Simulation summary

We ran GGA-PBEsol on a neutral F interstitial defect (F_{i}) in S1 Se1 Zr1 (space group Pnma, No. 62) (supercell size: 24 atoms, reference: pure elements) and found that its formation energy is -2.45 eV.